First-principles data

Crystal & System & Theory & Remark & Result \\
\hline
gas-phase addition of H$_{2}$ to RuO$_{4}$ to form RuO$_{2}$(OH)$_{2}$ & - & CCSD(T)//ωB97X-D3(BJ) & not checked against measurements; its basis overbinds saddles with such heavy atoms, so the barrier is probably too low & activation enthalpy at 298 K relative to the separated reactants on the singlet surface 60.1 kJ mol⁻¹ \\
gas-phase abstraction Ru(PhEt)(chd) + OH → Ru(cyclo[C(CHCH3)CHCHCHCHCH])(chd) + H2O & PhEt: ethylbenzene, chd: 1,3-cyclohexadiene & PW6B95-D3(BJ)//ωB97X-D3(BJ) & the same calculation in ωB97M-V missed its lab check on activation energies & enthalpy of activation at 298 K (doublet pathway, from separated reactants) -60.0 kJ mol⁻¹ \\
gas-phase addition of CH$_{3}$OH to MoOCl$_{4}$ to form Mo(CH$_{3}$O)(OH)Cl$_{4}$ & - & PBE0-D3(BJ)//ωB97X-D3(BJ) (ωB97X-V for some structures) & not checked against measurements & activation enthalpy at 298 K relative to the separated reactants on the singlet surface 80.3 kJ mol⁻¹ \\
the gas-phase reaction SiH3Cl + NH3 → SiH3(NH2) + HCl & - & r2SCAN-D4//PBE0-D3(BJ) & not checked against measurements; the barrier from the reactants' complex may be much higher & enthalpy of activation at 298 K (one step, relative to separated reactants) 49.2 kJ mol⁻¹ \\
gas-phase formation of Zr(CH$_{3}$O)Cl$_{3}$ and HCl from ZrCl$_{4}$ and CH$_{3}$OH by protonolysis & - & r2SCAN-D4//ωB97X-D3(BJ) & the same calculation in ωB97M-V missed its lab check on activation energies; the saddle lies below the separated products & activation enthalpy at 298 K relative to the separated reactants on the singlet surface -9.0 kJ mol⁻¹ \\
bimolecular oxidative-addition reaction between Ru(C$_{6}$H$_{6}$)(g) and HCl(g) producing RuH(C$_{6}$H$_{6}$)Cl(g) & - & r2SCAN-D4//ωB97X-D3(BJ) (ωB97X-V for some structures) & the same calculation in ωB97M-V missed its lab check on activation energies; spin-contaminated & activation enthalpy at 298 K relative to the separated reactants on the singlet surface -20.8 kJ mol⁻¹ \\
gas-phase reaction SiMe2Cl2 + HF → SiMe2FCl + HCl & - & CCSD(T)//PBE0-D3(BJ) & not checked against measurements; the barrier from the reactants' complex may be much higher & enthalpy of activation at 298 K (one step, relative to separated reactants) 118.1 kJ mol⁻¹ \\
silyl-transfer reaction TiBr$_{4}$ + SiH$_{2}$Cl$_{2}$ → Ti(SiHCl$_{2}$)Br$_{3}$ + HBr in the gas phase & - & PW6B95-D3(BJ)//ωB97X-D3(BJ) & not checked against measurements & activation enthalpy at 298 K relative to the separated reactants on the singlet surface 180.8 kJ mol⁻¹ \\
gas-phase reaction SnMe3(NHiPr) → SnMe3(NH2) + propene & - & r2SCAN-D4//PBE0-D3(BJ) & not checked against measurements & one-step activation enthalpy at 298 K 248.7 kJ mol⁻¹ \\
gas-phase reaction P(OiPr)3 → P(OH)(OiPr)2 + propene & - & CCSD(T)//PBE0-D3(BJ) & not checked against measurements & one-step activation enthalpy at 298 K 244.1 kJ mol⁻¹ \\
gas-phase reaction TiCp(OtBu)3 → TiCp(OH)(OtBu)2 + Me2C=CH2 & - & ωB97M(2)//PBE0-D3(BJ) & not checked against measurements & one-step activation enthalpy at 298 K 225.4 kJ mol⁻¹ \\
gas-phase formation of WO$_{2}$(CH$_{3}$O)Cl and HCl from WO$_{2}$Cl$_{2}$ and CH$_{3}$OH by protonolysis & - & ωB97M-V//ωB97X-D3(BJ) & this method missed its lab check on activation energies & activation enthalpy at 298 K relative to the separated reactants on the singlet surface 18.3 kJ mol⁻¹ \\
gas-phase abstraction reaction of ZrCl$_{4}$ with SiCl$_{3}$ to give ZrCl$_{3}$ and SiCl$_{4}$ & - & CCSD(T)//ωB97X-D3(BJ) & the same calculation in ωB97M-V missed its lab check on activation energies; its basis overbinds saddles with such heavy atoms, so the barrier is probably too low & enthalpy of activation at 298 K (doublet pathway, from separated reactants) 24.5 kJ mol⁻¹ \\
gas-phase ligand-exchange reaction GeCl$_{4}$ + Si$_{2}$H$_{6}$ → GeHCl$_{3}$ + SiH$_{3}$SiH$_{2}$Cl & - & PW6B95-D3(BJ)//ωB97X-D3(BJ) & not checked against measurements & activation enthalpy at 298 K relative to the separated reactants on the singlet surface 158.9 kJ mol⁻¹ \\
formation of CH$_{3}$SiH$_{2}$SiH$_{3}$ from SiH$_{3}$CH$_{3}$ and SiH$_{2}$ via gas-phase insertion & - & PW6B95-D3(BJ)//ωB97X-D3(BJ) & the same calculation in ωB97M-V missed its lab check on activation energies & activation enthalpy at 298 K relative to the separated reactants on the singlet surface -68.8 kJ mol⁻¹ \\
gas-phase reaction AlH2Cl → AlCl + H2 & - & CCSD(T)//PBE0-D3(BJ) & the same calculation in ωB97M-V missed its lab check on main-group barriers & ΔH‡(298 K), single step 314.3 kJ mol⁻¹ \\
protolysis reaction Zn(C₂H₅)₂(g) + (CH₃)₂NNH₂(g) → Zn(CH₃N(CH₃)NH)(C₂H₅)(g) + C₂H₆(g) & - & PBE0-D3(BJ)//ωB97X-D3(BJ) & the same calculation in ωB97M-V missed its lab check on activation energies & activation enthalpy at 298 K relative to the separated reactants on the singlet surface 79.7 kJ mol⁻¹ \\
the gas-phase reaction AsH2(vinyl) → AsH + C2H4 & - & ωB97M-V//PBE0-D3(BJ) & not checked against measurements; spin-contaminated; the products need a change of spin & one-step activation enthalpy at 298 K 182.0 kJ mol⁻¹; ΔG^‡ for one step at 298 K, 1 bar 181 kJ mol⁻¹; ΔG^‡ for one step at 500 K, 1 bar 181 kJ mol⁻¹; ΔG^‡ for one step at 700 K, 1 bar 181 kJ mol⁻¹ \\
gas-phase reaction CH3CH2SH + Si(OH)(OSiH3)3 → H2O + Si(OSiH3)3(SCH2CH3) & second reactant: a molecular model of a lone silanol; surface modeled: silica & PBE0-D3(BJ)//ωB97X-D3(BJ) & not checked against measurements & activation enthalpy at 298 K relative to the separated reactants on the singlet surface 120.2 kJ mol⁻¹ \\
gas-phase reaction AsI3 + H2O → AsI2(OH) + HI & - & PBE0-D3(BJ) & not checked against measurements; the barrier from the reactants' complex may be much higher & enthalpy of activation at 298 K (one step, relative to separated reactants) 68.5 kJ mol⁻¹; activation entropy ΔS‡ at 298 K and 1 bar, elementary step, referenced to the isolated reactants -139 J/(mol K) \\
gas-phase reaction CoCp(CO) + Si(OH)(CH3)(OSiH3)2 → CoH(OSi(CH3)(OSiH3)2)Cp(CO) & second reactant: a molecular model of a silanol beside a methyl; surface modeled: a low-k organosilicate & ωB97M-V//ωB97X-D3(BJ) & not checked against measurements & activation enthalpy at 298 K relative to the separated reactants on the singlet surface 81.4 kJ mol⁻¹ \\
the gas-phase protolysis MoO2Br2 + (CH3)2NNH2 → MoO2(CH3N(CH3)NH)Br + HBr & - & ωB97M-V//ωB97X-D3(BJ) & this method missed its lab check on activation energies & activation enthalpy at 298 K relative to the separated reactants on the singlet surface 5.5 kJ mol⁻¹ \\
gas-phase reaction Zr(NEtMe)4 + H2O → Zr(NEtMe)3(OH) + HNEtMe & - & ωB97M(2)//PBE0-D3(BJ) & not checked against measurements; the reactants first form a complex; the barrier from the reactants' complex may be much higher & enthalpy of activation at 298 K (one step, relative to separated reactants) -28.4 kJ mol⁻¹ \\
the gas-phase reaction SbH2(OMe) → SbH + MeOH & - & ωB97M-V//PBE0-D3(BJ) & not checked against measurements; the products need a change of spin & one-step activation enthalpy at 298 K 197.7 kJ mol⁻¹; ΔG^‡ for one step at 298 K, 1 bar 197 kJ mol⁻¹; ΔG^‡ for one step at 500 K, 1 bar 196 kJ mol⁻¹; ΔG^‡ for one step at 700 K, 1 bar 196 kJ mol⁻¹ \\